crystal, case, theory, remark, E_vac − E_CBM [eV]
Mo₂S₃Se, "two-dimensional (2D) nanosheet, -1.2% biaxial strain in its plane", r²SCAN, doubtful, 4.31
In₆Te₃SeS₂, two-dimensional (2D) nanosheet, HSE06@PBE, doubtful, 3.94
TiCl₃, two-dimensional (2D) nanosheet, r²SCAN, -, 5.17
SnMg₂Br₆, "two-dimensional (2D) nanosheet, +1.6% biaxial strain in its plane", r2SCAN+rVV10, -, 3.30
WSSe, "two-dimensional (2D) nanosheet, +0.75% biaxial strain in its plane", HSE, doubtful, 3.92
Sc₂PCl₂I, two-dimensional (2D) nanosheet, GGA-PBEsol, -, 3.77
PbI2, sheet, r²SCAN, -, 3.77
BiAgCl₄, two-dimensional (2D) nanosheet, HSE06@PBE, -, 4.23
InS, "two-dimensional (2D) nanosheet, +1.6% uniaxial strain in its plane, at right angles to a shortest lattice vector", r2SCAN+D4, -, 4.56
Mo₂SSe₃, "two-dimensional (2D) nanosheet, +2% uniaxial strain in its plane, at right angles to a shortest lattice vector", r²SCAN, doubtful, 3.87
BSb, two-dimensional (2D) nanosheet, RPBE, -, 4.09
WAsBr, "two-dimensional (2D) nanosheet, +0.5% biaxial strain in its plane", HSE06@PBE, doubtful, 4.67